| Compound | Space group | Case | Method | Remark | Result |
|---|---|---|---|---|---|
| L12 Ir3Ta | - | (111) surface, slab thickness = 4.5 Å | r2SCAN meta-GGA | doubtful: it includes the strain energy of another functional's geometry | surface formation energy 2.73 J m⁻² |
| TlGaSeTe | P-6m2 | - | PBE+D3(BJ) | - | a 4.129 Å; cell length c 16.74 Å |